Simulation summary

tetragonal SnSiC₂ (P4̄m2) | SCAN | energy of mixing from SiC and SnC in the F-43m structure: 110.7 meV/atom